fcc Al Σ11(113)[1$\bar{1}$0] STGB / RPBE (remark: not checked against measurements) / work of separation per unit area 1.59 J/m²
the Σ3 (110) twist grain boundary in CsCl-type RuAl / GGA-PBEsol (remark: not checked against measurements) / work of separation per unit area 4.42 J/m²
hcp Ru(0001) on both sides of 3.5 F atoms per nm², written bottom/top, parallel close-packed rows / RPBE (remark: the same calculation in r2SCAN missed its lab check; an idealized interface; the parted faces rebuild) / work of separation at the weakest cut 2.82 J/m²
Σ5 (001) twist grain boundary in fcc Rh / RPBE (remark: not checked against measurements) / work of separation per unit area 3.19 J/m²
Σ67 (776)[1-10] symmetric tilt grain boundary in bcc W / RPBE (remark: not checked against measurements) / work of separation per unit area 4.40 J/m²
Σ17(334)[1$\bar{1}$0] STGB in fcc Cu / GGA-PBEsol (remark: not checked against measurements; a lower structure may exist; may depend on the cell's size) / work of separation per unit area 2.98 J/m²
Mo-Mo contact between bcc (110) faces with interfacial F at 3.6 at/nm², written bottom/top, parallel close-packed rows / GGA-PBEsol (remark: the same calculation in r2SCAN missed its lab check; an idealized interface) / work of separation at the weakest cut 4.27 J/m²
Σ67(972)[$\bar{1}$11] symmetric tilt boundary in an fcc Ir bicrystal / RPBE (remark: not checked against measurements) / work of separation per unit area 3.52 J/m²
Σ33 (714)[11-2] symmetric tilt grain boundary in diamond-cubic Si / r²SCAN (remark: not checked against measurements; may depend on the cell's size) / work of separation per unit area 2.76 J/m²
the (311) twin boundary in C11b MoSi2 / GGA-PBEsol (remark: not checked against measurements) / work of separation per unit area 3.21 J/m²
Σ33 (714)[11-2] symmetric tilt grain boundary in rock-salt TiN / r²SCAN (remark: not checked against measurements) / work of separation per unit area 2.72 J/m²